When Nb₃AsTe₃ (#176) is calculated with r2SCAN, the unscreened plasma energy ħω_pl is 1.6 eV, the rms electron speed at E_F is 0.28 ×10⁶ m/s, the electronic density of states N(E_F) for both spin directions is 0.33 per eV per atom, the λ_ep is 0.29, the transport EPC parameter is 0.30 and the energy below which phonons contribute 50% of the transport coupling constant λ_tr is 14 meV.

We ran PBEsol with spin–orbit coupling on ThTc₂ (#194) and found that its unscreened plasma energy ħω_pl is 3.5 eV, its rms electron speed at E_F is 0.33 ×10⁶ m/s, its electronic density of states N(E_F) for both spin directions is 0.80 per eV per atom, its λ_ep is 0.66, its transport EPC parameter is 0.65 and its energy below which phonons contribute 50% of the transport coupling constant λ_tr is 11 meV.